Relaxed structures from a DFT study of the etch step *TiCl2 + *Cl → TiCl3(g) (the Ti is an adatom, and takes Cl from the terrace) on Ti(0001) with 0.8 Cl per nm² on its terrace

They can include metastable forms and reference structures, such as a clean host or a free molecule. Learned potentials proposed many of the starting structures, and made any amorphous part.

A molecule (3 Cl and 1 Ti atoms, net moment 1 μB), relaxed in r2SCAN+rVV10:
4
pbc="F F F"
Ti -0.001 0 -0.002
Cl 2.145 -0.426 -0.129
Cl -0.712 2.071 -0.085
Cl -1.433 -1.644 0.217
